{"compound": "tetragonal MgRhIr₂B", "space_group": "P4/mmm", "method": "r²SCAN", "electron occupation of the 4d subshell per rhodium atom": 8.3, "occupied Rh 4d band centre relative to E_F [eV]": -2.75, "electron occupation of the 5d subshell per iridium atom": 8.0, "occupied Ir 5d band centre relative to E_F [eV]": -2.93, "electron occupation of the 2p subshell per boron atom": 2.6, "occupied B 2p band centre relative to E_F [eV]": -5.19}
{"compound": "trigonal TlCaCrCl₆", "space_group": "P3̄1c", "method": "r2SCAN+U+rVV10", "electron occupation of the 6s subshell per thallium atom": 2.0, "VBM-referenced center of mass of the occupied Tl 6s partial DOS [eV]": -2.86, "electron occupation of the 6p subshell per thallium atom": 0.7, "electron occupation of the 3d subshell per chromium atom": 4.4, "VBM-referenced center of mass of the occupied Cr 3d partial DOS [eV]": -2.46, "electron occupation of the 3p subshell per chlorine atom": 5.5}
{"compound": "monoclinic Sr₈In₂Ga", "space_group": "C2/m", "method": "r²SCAN", "electron occupation of the 5s subshell per indium atom": 1.6, "occupied In 5s band centre relative to E_F [eV]": -5.07, "electron occupation of the 5p subshell per indium atom": 3.8, "occupied In 5p band centre relative to E_F [eV]": -0.90, "electron occupation of the 4s subshell per gallium atom": 1.7, "occupied Ga 4s band centre relative to E_F [eV]": -5.59}
{"compound": "tetragonal MoNiRhPt", "space_group": "I4̄m2", "method": "r²SCAN", "electron occupation of the 4d subshell per molybdenum atom": 5.1, "occupied Mo 4d band centre relative to E_F [eV]": -3.33, "electron occupation of the 3d subshell per nickel atom": 8.8, "occupied Ni 3d band centre relative to E_F [eV]": -1.72, "electron occupation of the 4d subshell per rhodium atom": 8.2, "occupied Rh 4d band centre relative to E_F [eV]": -3.19}
{"compound": "Ca6Ge2ON", "space_group": "Fm-3m", "method": "r²SCAN", "electron occupation of the 4s subshell per germanium atom": 1.7, "occupied Ge 4s band centre relative to E_F [eV]": -7.14, "electron occupation of the 4p subshell per germanium atom": 4.2, "occupied Ge 4p band centre relative to E_F [eV]": -0.78, "electron occupation of the 2p subshell per oxygen atom": 5.4, "occupied O 2p band centre relative to E_F [eV]": -3.98}
{"compound": "27R-SiC", "space_group": "R3m", "method": "r²SCAN", "electron occupation of the 3p subshell per silicon atom": 2.0, "electron occupation of the 2p subshell per carbon atom": 3.8, "VBM-referenced center of mass of the occupied C 2p partial DOS [eV]": -3.68}
{"compound": "orthorhombic YCu₂Ga₅", "space_group": "Immm", "method": "r²SCAN", "electron occupation of the 4p subshell per gallium atom": 2.3, "occupied Ga 4p band centre relative to E_F [eV]": -4.27}
{"compound": "cubic Ir₂NiGa", "space_group": "Fm3̄m", "method": "r²SCAN", "electron occupation of the 5d subshell per iridium atom": 8.1, "occupied Ir 5d band centre relative to E_F [eV]": -3.30, "electron occupation of the 3d subshell per nickel atom": 8.6, "occupied Ni 3d band centre relative to E_F [eV]": -2.55, "electron occupation of the 4s subshell per gallium atom": 1.2, "occupied Ga 4s band centre relative to E_F [eV]": -8.12}
{"compound": "tetragonal ScFePt₂", "space_group": "P4/mmm", "method": "r²SCAN", "electron occupation of the 3d subshell per scandium atom": 1.9, "occupied Sc 3d band centre relative to E_F [eV]": -3.20, "electron occupation of the 3d subshell per iron atom": 6.6, "occupied Fe 3d band centre relative to E_F [eV]": -2.95, "electron occupation of the 5d subshell per platinum atom": 9.0, "occupied Pt 5d band centre relative to E_F [eV]": -3.89}
{"compound": "orthorhombic CoGa₂Al₆", "space_group": "Immm", "method": "r²SCAN", "electron occupation of the 3p subshell per aluminum atom": 1.9, "occupied Al 3p band centre relative to E_F [eV]": -3.94}
{"compound": "rhombohedral BaCuGe₂", "space_group": "R3̄m", "method": "r²SCAN", "electron occupation of the 5p subshell per barium atom": 5.9, "occupied Ba 5p band centre relative to E_F [eV]": -13.95, "electron occupation of the 3d subshell per copper atom": 9.7, "occupied Cu 3d band centre relative to E_F [eV]": -3.87, "electron occupation of the 4s subshell per germanium atom": 1.6, "occupied Ge 4s band centre relative to E_F [eV]": -8.56}
{"compound": "Tl2U3Te6", "space_group": "C2/m", "method": "r2SCAN+rVV10", "electron occupation of the 5s subshell per tellurium atom": 1.7, "occupied Te 5s band centre relative to E_F [eV]": -10.98, "electron occupation of the 5p subshell per tellurium atom": 4.3, "occupied Te 5p band centre relative to E_F [eV]": -2.54}
{"compound": "hexagonal DyNi₂Ga₃", "space_group": "P6/mmm", "method": "r²SCAN", "electron occupation of the 5d subshell per dysprosium atom": 2.1, "occupied Dy 5d band centre relative to E_F [eV]": -2.86, "electron occupation of the 3d subshell per nickel atom": 8.9, "occupied Ni 3d band centre relative to E_F [eV]": -2.23, "electron occupation of the 4s subshell per gallium atom": 1.0, "occupied Ga 4s band centre relative to E_F [eV]": -7.45}
{"compound": "tetragonal Sc₄GeCAs", "space_group": "I4mm", "method": "r²SCAN", "electron occupation of the 2p subshell per carbon atom": 3.4, "occupied C 2p band centre relative to E_F [eV]": -3.23, "electron occupation of the 4s subshell per arsenic atom": 1.6, "occupied As 4s band centre relative to E_F [eV]": -11.63, "electron occupation of the 4p subshell per arsenic atom": 4.1, "occupied As 4p band centre relative to E_F [eV]": -3.63}
{"compound": "orthorhombic Ni₆Zn₅Ge", "space_group": "Cmmm", "method": "r²SCAN", "electron occupation of the 3d subshell per nickel atom": 9.1, "occupied Ni 3d band centre relative to E_F [eV]": -1.97, "electron occupation of the 3d subshell per zinc atom": 10, "occupied Zn 3d band centre relative to E_F [eV]": -7.55, "electron occupation of the 4s subshell per germanium atom": 1.5, "occupied Ge 4s band centre relative to E_F [eV]": -10.06}
{"compound": "rhombohedral RbLi₂CeI₆", "space_group": "R3", "method": "r2SCAN+U", "electron occupation of the 4p subshell per rubidium atom": 6.0, "VBM-referenced center of mass of the occupied Rb 4p partial DOS [eV]": -10.06, "electron occupation of the 5d subshell per cerium atom": 1.7, "electron occupation of the 4f subshell per cerium atom": 1.2, "VBM-referenced center of mass of the occupied Ce 4f partial DOS [eV]": -0.07, "electron occupation of the 5p subshell per iodine atom": 5.5}
{"compound": "orthorhombic TlAgCd₂F₈", "space_group": "Pmmm", "method": "r²SCAN", "electron occupation of the 4d subshell per cadmium atom": 10, "occupied Cd 4d band centre relative to E_F [eV]": -7.55, "electron occupation of the 2p subshell per fluorine atom": 5.7, "occupied F 2p band centre relative to E_F [eV]": -4.57}
{"compound": "cubic Nb₆InSb", "space_group": "Pm3̄", "method": "r²SCAN", "electron occupation of the 5s subshell per antimony atom": 1.3, "occupied Sb 5s band centre relative to E_F [eV]": -10.57, "electron occupation of the 5p subshell per antimony atom": 3.3, "occupied Sb 5p band centre relative to E_F [eV]": -4.13}
{"compound": "Sr2PrCu2GaO7", "space_group": "Ima2", "method": "r2SCAN+U", "electron occupation of the 5d subshell per praseodymium atom": 1.3, "VBM-referenced center of mass of the occupied Pr 5d partial DOS [eV]": -3.09, "electron occupation of the 3d subshell per copper atom": 9.2, "VBM-referenced center of mass of the occupied Cu 3d partial DOS [eV]": -3.69, "electron occupation of the 4s subshell per gallium atom": 0.5, "VBM-referenced center of mass of the occupied Ga 4s partial DOS [eV]": -5.53}
{"compound": "monoclinic Ba₃U₄O₁₂", "space_group": "C2/m", "method": "r2SCAN+U", "electron occupation of the 2p subshell per oxygen atom": 4.8, "VBM-referenced center of mass of the occupied O 2p partial DOS [eV]": -4.09}
{"compound": "YMg2Au2Ga2", "space_group": "R-3m", "method": "r²SCAN", "electron occupation of the 4p subshell per gallium atom": 2.8, "occupied Ga 4p band centre relative to E_F [eV]": -2.75}
{"compound": "trigonal KCeCoF₆", "space_group": "P3̄1c", "method": "r2SCAN+U", "electron occupation of the 3d subshell per cobalt atom": 7.1, "VBM-referenced center of mass of the occupied Co 3d partial DOS [eV]": -4.00, "electron occupation of the 2p subshell per fluorine atom": 5.6, "VBM-referenced center of mass of the occupied F 2p partial DOS [eV]": -5.38}
{"compound": "cubic perovskite NdAlO3", "space_group": "Pm-3m", "method": "r²SCAN", "electron occupation of the 5d subshell per neodymium atom": 1.2, "VBM-referenced center of mass of the occupied Nd 5d partial DOS [eV]": -2.98, "electron occupation of the 3p subshell per aluminum atom": 0.6, "VBM-referenced center of mass of the occupied Al 3p partial DOS [eV]": -4.34, "electron occupation of the 2p subshell per oxygen atom": 5.1, "VBM-referenced center of mass of the occupied O 2p partial DOS [eV]": -2.56}
{"compound": "rhombohedral Ba₂PdZn", "space_group": "R3m", "method": "r2SCAN+rVV10", "electron occupation of the 5p subshell per barium atom": 6.0, "occupied Ba 5p band centre relative to E_F [eV]": -14.34, "electron occupation of the 4d subshell per palladium atom": 9.7, "occupied Pd 4d band centre relative to E_F [eV]": -3.01, "electron occupation of the 3d subshell per zinc atom": 10, "occupied Zn 3d band centre relative to E_F [eV]": -7.46}
{"compound": "hexagonal Zr₆InSb₂", "space_group": "P6̄2m", "method": "r²SCAN", "electron occupation of the 5s subshell per antimony atom": 1.5, "occupied Sb 5s band centre relative to E_F [eV]": -10.22, "electron occupation of the 5p subshell per antimony atom": 3.6, "occupied Sb 5p band centre relative to E_F [eV]": -3.60}
{"compound": "orthorhombic Ca₃Mg₃Ga₈", "space_group": "Immm", "method": "r²SCAN", "electron occupation of the 4s subshell per gallium atom": 1.2, "occupied Ga 4s band centre relative to E_F [eV]": -6.60, "electron occupation of the 4p subshell per gallium atom": 2.6, "occupied Ga 4p band centre relative to E_F [eV]": -3.04}
{"compound": "tetragonal Ba₂RhPd₄Sb₃", "space_group": "P4̄m2", "method": "r²SCAN", "electron occupation of the 5s subshell per antimony atom": 1.7, "occupied Sb 5s band centre relative to E_F [eV]": -9.66, "electron occupation of the 5p subshell per antimony atom": 3.8, "occupied Sb 5p band centre relative to E_F [eV]": -3.11}
{"compound": "monoclinic Ti₂RhAu₆", "space_group": "C2/m", "method": "r²SCAN", "electron occupation of the 3d subshell per titanium atom": 2.8, "occupied Ti 3d band centre relative to E_F [eV]": -2.55, "electron occupation of the 4d subshell per rhodium atom": 8.5, "occupied Rh 4d band centre relative to E_F [eV]": -2.81, "electron occupation of the 5d subshell per gold atom": 9.6, "occupied Au 5d band centre relative to E_F [eV]": -5.06}
{"compound": "orthorhombic CsCe₂CuS₄", "space_group": "Cmcm", "method": "r2SCAN+rVV10", "electron occupation of the 5p subshell per cesium atom": 6.0, "VBM-referenced center of mass of the occupied Cs 5p partial DOS [eV]": -8.91, "electron occupation of the 5d subshell per cerium atom": 1.8, "electron occupation of the 4f subshell per cerium atom": 1.2, "VBM-referenced center of mass of the occupied Ce 4f partial DOS [eV]": -0.29, "electron occupation of the 3d subshell per copper atom": 9.7}
{"compound": "Sc3PtZn3Si2", "space_group": "P-62m", "method": "r²SCAN", "electron occupation of the 3d subshell per scandium atom": 2.0, "occupied Sc 3d band centre relative to E_F [eV]": -2.09, "electron occupation of the 5d subshell per platinum atom": 9.2, "occupied Pt 5d band centre relative to E_F [eV]": -3.48, "electron occupation of the 3d subshell per zinc atom": 9.9, "occupied Zn 3d band centre relative to E_F [eV]": -7.37}
{"compound": "YTiF7", "space_group": "P21/c", "method": "r²SCAN", "electron occupation of the 4d subshell per yttrium atom": 0.9, "VBM-referenced center of mass of the occupied Y 4d partial DOS [eV]": -2.35, "electron occupation of the 3d subshell per titanium atom": 1.7, "VBM-referenced center of mass of the occupied Ti 3d partial DOS [eV]": -3.00, "electron occupation of the 2p subshell per fluorine atom": 5.5, "VBM-referenced center of mass of the occupied F 2p partial DOS [eV]": -1.63}
{"compound": "trigonal LiCdScF₆", "space_group": "P3̄1c", "method": "r²SCAN", "electron occupation of the 4d subshell per cadmium atom": 10, "VBM-referenced center of mass of the occupied Cd 4d partial DOS [eV]": -4.28, "electron occupation of the 3d subshell per scandium atom": 1.0, "VBM-referenced center of mass of the occupied Sc 3d partial DOS [eV]": -2.10, "electron occupation of the 2p subshell per fluorine atom": 5.7, "VBM-referenced center of mass of the occupied F 2p partial DOS [eV]": -1.44}